Calculated properties

α-cristobalite SiO2 (101) with silanol number α_OH = 4.9 nm⁻² (single silanols), C atom (in a molecule with no bond to the surface; bonded to 2 C; one of 2 alike) of intact adsorbed 3-hexyne, coverage = 0.61/nm2; PBEsol ΔSCF on r2SCAN+rVV10 geometries (remark: its lab check passed, but had no case like this); C 1s core ionization energy (relative to the vacuum level of the surface with no adsorbate, calibrated using one experimental peak): 290.02 eV